Calculated properties

Compound	Case	Method	Remark	Calculated mean energy of the Ge p level in the gap (above the valence band edge) [eV]	Calculated bottom of the Ge p level in the gap (above the valence band edge) [eV]	Calculated top of the Ge p level in the gap (above the valence band edge) [eV]	Occupancy of the Ge p level in the band gap [%]	Share on Ge of the Ge p level in the gap [%]
3C-SiC (F-43m) with Ge on 3.7% of the C sites (1.8×10²¹ cm⁻³)	periodic array of neutral dopants, at the undoped r2SCAN lattice, no spin-orbit coupling	LAK on r²SCAN geometries	not checked against measurements; the valence band edge is ill-defined	0.35	-0.79	0.84	100	28